Simulation summary

formula; space group; system; method; remark; isotropic ²⁹Si hyperfine coupling a [MHz]; axial ²⁹Si hyperfine coupling b (A∥ = a + 2b) [MHz]
diamond cubic Si; Fd-3m; Au on Si's site next to Se on Si's site, charge 0, spin 1/2, about Cs symmetry, nucleus: Si with 3 Si at 2.32 to 2.36 Å and 1 Au at 2.37 Å, 2.37 Å from the atom with the most spin, mean of 2 alike; DD-PBE0 on HSE06 geometries; "sensitive to the k-mesh; the isotropic part lacks core polarization"; -93.8; -20.3
β-Si3N4; P63/m; interstitial Rh, charge +1, spin 1, about S6 symmetry, nucleus: Si with 4 N at 1.71 to 1.76 Å, 2.81 Å from the atom with the most spin, mean of 6 alike; r2SCAN on HSE06 geometries; the isotropic part lacks core polarization; 0.87; -0.56
zinc-blende SiGe; F-43m; S on Si's site, an ordered alloy, charge +1, spin 1/2, about Td symmetry, nucleus: Si with 4 Ge at 2.39 to 2.41 Å, 2.39 Å from the atom with the most spin, mean of 12 alike; DD-PBE0 on HSE06 geometries; the isotropic part lacks core polarization; 3.12; 0.19
4H-silicon carbide; -; vanadium atom occupying a Si lattice site, 4H polytype, charge -1, spin 1, on the quasi-cubic site of Si, about C3v symmetry, nucleus: Si with 4 C at 1.85 to 1.91 Å, 3.05 Å from the atom with the most spin, mean of 3 alike; DD-PBE0 on HSE06 geometries; the isotropic part lacks core polarization; -18.3; -0.86
α-quartz silicon dioxide; #154; Ga–K defect pair (Ga_Si–K_i), charge +1, spin 1/2, about C1 symmetry, nucleus: Si with 4 O at 1.59 to 1.63 Å, 3.89 Å from the atom with the most spin; DD-PBE0 on HSE06 geometries; "HSE06, which gave the structure, may spread the hole too far; the isotropic part lacks core polarization"; 0.72; -0.46
sinoite (disilicon dinitride oxide); -; Al–P defect pair (AlSi–PSi), charge -1, spin 1/2, about C1 symmetry, nucleus: Si with 1 O at 1.62 Å and 3 N at 1.70 to 1.72 Å, 3.03 Å from the atom with the most spin; HSE06 hybrid DFT; "this charge is never the stable one; the isotropic part lacks core polarization"; 7.70; -1.53
HfSiO4; I41/amd; Si on Hf's site next to Ti on Hf's site, charge -1, spin 1/2, about Cs symmetry, nucleus: Si with 5 O at 1.69 to 1.94 Å and 1 Si at 2.55 Å, part of the defect, 3.31 Å from the atom with the most spin; PBEsol on HSE06 geometries; the isotropic part lacks core polarization; -3.39; -1.02
zircon (ZrSiO4); -; Al–P defect pair (AlSi–PSi), charge +1, spin 1/2, about Cs symmetry, nucleus: Si with 4 O at 1.63 Å, 3.32 Å from the atom with the most spin; DD-PBE0 on HSE06 geometries; the isotropic part lacks core polarization; 1.37; -0.33